Calculated properties

## hexagonal magnesium telluride (P63mc), (10-10) surface, 11.8 Å thin film
DFT-PBEsol results
surface formation energy: 0.4 J m-2

## D022 tantalum trialuminide, (100) surface, 9.7 Å thin film
DFT-PBEsol results
remark: doubtful: it includes the strain energy of another functional's geometry
surface formation energy: 2.2 J m-2

## rhombohedral germanium monosulfide (R3m), (11-20) surface, 11.3 Å thin film
DFT-PBE results
remark: doubtful: the cells may differ in a second way, such as a distortion that only some of them made, so their differences needn't come from the stated change
surface formation energy: 0.2 J m-2

## W3Mo2 (I4/mmm), (110) surface, 8.9 Å film
DFT-PBE results
remark: doubtful: it includes the strain energy of another functional's geometry
surface formation energy: 3.2 J m-2

## tetragonal Zn5S4Te (I-4m2), (100) surface, 7.8 Å thin film
r2SCAN+D3(BJ) results
remark: doubtful: it includes the strain energy of another functional's geometry
surface formation energy: 0.6 J m-2

## C54 TiSi2 (Fddd), (010) surface, 10.2 Å film
DFT (LDA) results
remark: doubtful: it includes the strain energy of another functional's geometry
surface formation energy: 2.4 J m-2

## rhombohedral Al2CS (R3m), (11-20) surface, 13.8 Å thin film
DFT-r2SCAN results
surface formation energy: 1.3 J m-2

## MnP-type ruthenium arsenide, (001) surface, 12.7 Å thin film
DFT (LDA) results
remark: doubtful: it includes the strain energy of another functional's geometry
surface formation energy: 1.9 J m-2

## orthorhombic thallium metavanadate (Pbcm), (010) surface, 5.5 Å thin film
PET-OMAD-S (machine-learned potential) results
surface formation energy: 0.2 J m-2

## tetragonal CoCuAl2 (P4/mmm), (110) surface, 8.2 Å thin film
DFT-r2SCAN results
remark: doubtful: it includes the strain energy of another functional's geometry
surface formation energy: 1.8 J m-2

## orthorhombic titanium aluminide (Pmmm), (110) surface, 9.5 Å thin film
DFT-PBE results
remark: doubtful: it includes the strain energy of another functional's geometry
surface formation energy: 1.4 J m-2

## monoclinic Co2GeSi (P21), (001) surface, 13.5 Å thin film
DFT-r2SCAN results
surface formation energy: 2.0 J m-2